Simulation summary

transition-state theory on r2SCAN+rVV10 gives the reaction [C2H5S]* + HfCl4 → Cl* + [C2H5S]HfCl3 at a full inhibitor layer of diethyl disulfide (bound by Et2S2 → 2 C2H5S*; 2.7 per nm²) on pristine W(110) (1.48 nm² surface unit cell, gas-phase pressure of 10 Pa) (remark: not checked against measurements; with estimated vibrations) a Arrhenius activation energy of desorption of the gaseous product (250 °C) of 1.30 eV, a log10 of the prefactor of desorption of the gaseous product in s⁻¹ (250 °C) of 19.6 and a log10 of the rate constant of desorption of the gaseous product in s⁻¹ (250 °C) of 7.1.
r2SCAN+rVV10 gives a β-Si3N4(10-10) slab, initially unpassivated, carrying adsorbed chlorine at an areal density of 1.5 atoms/nm² (1.32 nm² supercell) (remark: a rebuilt layer, which a real surface needn't reach; from a provisional projection) a mean ICOHP of the intact back bonds to N before the modification (surface Si bonded to 1 Cl of the added atoms) of -9.27 eV and a mean ICOHP of the intact back bonds to N after the modification (surface Si bonded to 1 Cl of the added atoms) of -8.06 eV.
TASK gives Si on C's site near the interface of SiO2 on 4H-SiC(11-20) (0.3 Å into the 4H-SiC from interface 2, at a site bonded to 1 O + 3 Si) (remark: one site in one model; includes a wider rearrangement of the stack; its depth differs with its charge; the same calculation in HSE06 missed its lab check) an effective correlation energy U (charge +1) of 0.46 eV, an effective correlation energy U (charge 0) of 2.91 eV and an effective correlation energy U (charge -1) of -1.39 eV.
HSE06 hybrid DFT predicts that amorphous InGaZnO4 (quenching rate = 3 K/ps) with one O atom replaced by F (EF = EC, with ½F2 and ½O2 as reference states) (remark: a learned potential made the glass; not checked against measurements; some sites trap no further electrons; some of its traps are shallow in r2SCAN, and may ionise in a larger cell) has a standard deviation over sites of the formation energy (charge -1) of 0.58 eV.
a mean-field microkinetic model on r2SCAN+rVV10//rev-vdW-DF2 (worse than guessing on published processes) gives thermal ALD of CoSi on Co/Si-terminated CoSi(100) using Co(acac)3 followed by SiH3CH3 (doses: 10 Pa for 2 s then 100 Pa for 10 s, with 5 s purges, acac: acetylacetonate) (remark: this model missed its lab check; the model has no sink for the precursor's carbon, so any that stays limits growth; the slab's lower magnetic state isn't used; no growth of CoSi, with solid SiC favoured; that may be false, as this functional puts deposition too far uphill) a net Co growth per cycle (400 °C) of 0.00 atoms/nm² and a net Si growth per cycle (400 °C) of 0.00 atoms/nm².
r2SCAN meta-GGA predicts that P on Hf's site in monoclinic HfO2 [P21/c] (net spin 0 μB at charge +1 and 1 μB at charge 0, in a metastable form at charge 0) (remark: one charge is never the lowest (negative U); the host also self-traps holes; from an extrapolated curve; such barriers missed their lab check, and real ones can be far lower) has a Marcus capture barrier (hole capture at charge 0) of 2.29 eV.
rev-vdW-DF2 predicts that CCHCHC(CH)CHC_ads on rhodium (111) has a shortest bond from adsorbate C to surface Rh of 1.98 Å and a longest C-C bond length within the adsorbate of 1.50 Å.
r2SCAN+rVV10//rev-vdW-DF2 predicts that O3 on O-precovered Ir(111) (5.8 O/nm²) (supercell area of 1.03 nm²) (remark: the same calculation in rev-vdW-DF2 missed its lab check on clean surfaces; an adsorbed state may be short-lived; it may split as it lands) has an adsorption energy (negative if bound) of -2.88 eV and a change in adsorption energy from the clean surface (positive if weaker) of 0.19 eV.
PBE0-D3(BJ)//ωB97X-D3(BJ) predicts that the gas-phase EI fragmentation Sr(O2CH)2 + e⁻ → [O2CH]⁺ (rearrangement ion) + Sr(O2CH) + 2e⁻ (remark: not checked against measurements) has a thermochemical threshold energy at 0 K of 13.07 eV.
rev-vdW-DF2 gives SiBr2I* on Si-terminated TiSi2(021) (C49 phase, cell with a < c < b) (remark: this method missed its lab check; the surface itself rearranges; a bond is so stretched that an adsorbate may be little more than its pieces; some starts fell apart, so it may be short-lived) a formation energy (against HBr(g), SiH4(g), HI(g) and H2(g)) of -3.51 eV.
DD-r2SCAN predicts that the V_In defect in CuAu-type In0.5Ga0.5As (total magnetization (μB): 1 for q = 0, 2 for q = -1) (remark: such values missed their lab check) has an effective phonon energy (charge 0, along the 0/-1 configuration coordinate) of 10 meV, a relaxation energy (charge -1, from the geometry of charge 0) of 0.31 eV, a Huang Rhys factor (charge -1, from the geometry of charge 0) of 26, an effective phonon energy (charge -1, along the 0/-1 configuration coordinate) of 12 meV and an emission width at 0 K (electron capture at charge 0) of 0.10 eV.
r2SCAN meta-GGA gives the C54 TiSi2(001) / about 5 Å of melt-quenched TaN / C54 TiSi2(001) junction (the lowest in energy of 3 small samples, listed from the bottom up, close-packed rows parallel, with a the shortest axis and c the longest) (remark: this method missed its lab check; a learned potential made the glass; the film is partly ordered; the film has reacted with the leads; the parted faces rebuild) a relaxed work of separation (at the weakest rigid cut) of 2.89 J/m².
r2SCAN meta-GGA gives a stack of Al2O3 on cation-terminated In0.5Ga0.5As(001) (interface 1, the upper cation-terminated (001) face of In0.5Ga0.5As against Al2O3) (remark: one small model of the interface; the alloy is an ordered stand-in; the same calculation in HSE06 missed its lab check) a valence band offset (VBM of In0.5Ga0.5As less that of amorphous Al2O3) of 1.74 eV and a conduction band offset (CBM of amorphous Al2O3 less that of In0.5Ga0.5As) of 2.44 eV.
RPBE//rev-vdW-DF2 gives the reaction cyclo[CH2CHCHCHCHCH]* → C6H6* + H* on Si-terminated tetragonal WSi2(112) an activation barrier from the adsorbed reactant of 0.66 eV.
rev-vdW-DF2 on r2SCAN+rVV10 geometries predicts that the reaction Si-CH3 + H2O → Si-OH + CH4 of one molecule with one Si-CH3 bond in a-SiC:H with 42 at.% H (modeled as Si40C44H60) (one typical scissile bond (1.88 Å), attack at Si bearing 1 H and 3 C, leaving-group C attached to 3 H and 1 Si at 109°, 111° and 115° to the scissile bond) (remark: the same calculation in r2SCAN+rVV10 missed its lab check on reaction energies; the glass is a bond-switching model) has a reaction energy (from the free gas and the empty glass, with the by-product removed to the gas, negative if favourable) of -1.22 eV.
harmonic transition-state theory on r2SCAN+rVV10//rev-vdW-DF2 gives the dissociation of Al(acac)Cl* into Al(acac)* and Cl* on Al/Co-terminated CoAl(110) (acac: acetylacetonate) (remark: the same calculation in rev-vdW-DF2 missed its lab check on barriers; the slab's lower magnetic state isn't used) a log10 of the backward rate constant in s⁻¹ (300 °C, per site at unit coverages) of 9.8.
r2SCAN + T-matrix and Boltzmann transport gives the In_Al defect in zinc blende aluminum arsenide (neutral charge state) (remark: this method missed its lab check) a threshold defect concentration (lowering the lattice thermal conductivity at 300 K by 10%) of 2.8e+18 cm⁻³ and a threshold defect concentration (lowering the lattice thermal conductivity at 300 K by 50%) of 5.2e+19 cm⁻³.
r2SCAN on r2SCAN+rVV10 geometries gives an I atom (bonded to Al of the surface) of reacted HI (split into I (on Al) and H (on O)) on bare α-Al2O3 (0001) substrate (adsorption density 0.73 nm⁻²) (remark: other products may be lower) a Bader charge of I (ground state) of -0.78 e, a Bader charge of I (with the core hole, counting its charge) of 0.07 e and an adsorbate's gain of Bader electrons with the core hole (which overstates the charge transfer) of 0.15.
ωB97X-D3(BJ) gives gaseous SeCl⁻ (singlet, anion of: selenium monochloride) a zero-point energy of 0.023 eV and a harmonic wavenumber of 372 cm-1.
ωB97M-V/SMD//B3LYP-D4 with 12 explicit outer waters gives the acid dissociation [Ga(H3SiO4)(H2O)5]²⁺ ⇌ [Ga(H3SiO4)(OH)(H2O)4]⁺ + H⁺ in water (ligand, in any protonation state: silicate) (remark: this method missed its lab check; the method's mean absolute error on like measurements is 1.6 log units) a pKa at 25 °C of 3.7 and a standard Gibbs energy of reaction at 25 °C of 21.1 kJ/mol.
DD-PBE0 on r2SCAN+rVV10 geometries predicts that (Al, V) co-doped rutile TiO2 with 1 Al and 1 V on Ti sites in 16 formula units (most stable configuration found, cell and ions fully relaxed, Cm symmetry) (remark: not checked against measurements) has a calculated band gap of 2.8 eV.
RPBE on rescaled rev-vdW-DF2 geometries gives substitutional Ag on one Al site 2.8 Å below the Al-terminated RuAl(100) surface (remark: the same calculation in rev-vdW-DF2 missed its lab check on pure metals) a substitution energy (Ag taken from solid Ag, Al returned to solid Al) of 3.12 eV and a segregation energy (from the like site 5.8 Å deep, negative if this site is favored) of -0.32 eV.
ωB97M-V/SMD//B3LYP-D4 predicts that the breaking of the Ge-O bond in a cluster model of GeO2, GeCl3-OGeH3, on reaction with HF2⁻ in the aqueous phase (3 extra explicit H2O, [etchant] = 1 M, associative pathway) (remark: this method missed its lab check) has a Gibbs energy of the reactant complex relative to the separated reactants (25 °C) of 31.0 kJ/mol, a Gibbs energy of the first intermediate relative to the separated reactants (adduct, 25 °C) of 0.4 kJ/mol, a Gibbs energy of the second transition state relative to the separated reactants (Ge-O forms and H transfer, 25 °C) of 17.1 kJ/mol, a Gibbs energy of the second intermediate relative to the separated reactants (adduct, 25 °C) of -5.6 kJ/mol, a Gibbs energy of the third transition state relative to the separated reactants (2 H transfers, 25 °C) of 4.5 kJ/mol and a Gibbs energy of the third intermediate relative to the separated reactants (adduct, 25 °C) of -5.7 kJ/mol.
ωB97M-V//ωB97X-D3(BJ) predicts that the gas-phase dissociation InMe2(Me-amd)⁺ → InMe2 + Me-amd⁺ (rearranged) (Me-amd: N,N'-dimethylacetamidinato) (remark: not checked against measurements) has a dissociation energy at 0 K of 4.66 eV.
r2SCAN+rVV10 gives OH on an a-SiO2 slab with a surface density of 4.1 F per nm² (molecularly adsorbed at 0.69 per nm²) (remark: one small patch, and a learned potential made the glass; the surface is metastable, as it has a lower form) a deformation energy of the surface of 0.92 eV, a deformation energy of the adsorbate of 0.00 eV, an interaction energy of the deformed adsorbate and surface of -1.43 eV, a nonlocal dispersion term of the adsorption energy of -0.13 eV, a zero-point energy change on adsorption of 0.14 eV and a highest harmonic wavenumber of the adsorbate of 3691 cm-1.
PBEsol ΔSCF on r2SCAN+rVV10 geometries gives an O atom (bonded to S) of intact adsorbed MeSO3H on bare Cu(111) surface (adsorption density 1.14 nm⁻²) (remark: not checked against measurements) a core-level O 1s binding-energy shift (relative to O bonded to S in gaseous MeSO3H, after adding the adsorbate-free surface's work function) of -1.44 eV.
r2SCAN-D4//ωB97X-D3(BJ) gives gaseous SeI (name: selenium monoiodide) (remark: not checked against measurements) a vertical ionization energy of 8.69 eV, an adiabatic ionization energy of 8.68 eV and an adiabatic electron affinity of 2.35 eV.
PBE0-D3(BJ) on r2SCAN+rVV10 geometries predicts that one CO2 molecule in amorphous silicon oxycarbide with 9% C and no H (modelled as Si42C10O64) (at one cell's lowest site, centred 2.86 Å from the nearest atom of the undisturbed glass, closest contact C to O 2.86 Å) (remark: not checked against measurements; the glass is a bond-switching model; for the intact gas, which may also react with the glass) has a solution energy (from the free gas, negative if bound) of -0.46 eV.
r2SCAN+rVV10 predicts that P21/c monoclinic ZrO2 with cation-site Sc (12.5%) and anion-site F (6.25%) (cell and ions relaxed to zero stress, single Zr28Sc4O60F4 SQS cell) (remark: not checked against measurements) has a mean optical permittivity of 4.70.
ωB97X-D3(BJ) gives gaseous CF3CF=CH2⁻ (doublet, anion of: 2,3,3,3-tetrafluoropropene) (remark: the ion is at best metastable) a zero-point energy of 1.213 eV.
rev-vdW-DF2//r2SCAN+rVV10 predicts that (cyclopentadienyl)tris(dimethylamido)hafnium adsorbed on a full inhibitor layer of CF3COOH (bound by CF3COOH → C2O2F3* + ½ H2; 6.3 per nm²) on pristine Ru(0001) (surface cell area 1.57 nm²) (remark: not checked against measurements; the adsorbed precursor is ionized, so this holds only at about one per cell) has a molecular adsorption energy (negative if bound) of -0.77 eV.
HSE06 on r2SCAN geometries predicts that an O atom (bonded to 2 Ga and 1 Zn; 2.49 Å from the defect) at an O vacancy holding two H (charge 0; as two H on metals; the missing O was bonded to 2 In, 1 Ga and 1 Zn; nearest metals Zn at 1.9 Å, Ga at 2.1 Å, In at 2.5 Å, In at 3.1 Å and In at 3.6 Å) in a-InGaZnO (In:Ga:Zn = 3:2:1) (remark: such values missed their lab check; a learned potential made the glass) has a quadrupole coupling C_Q of ¹⁷O of 4.08 MHz.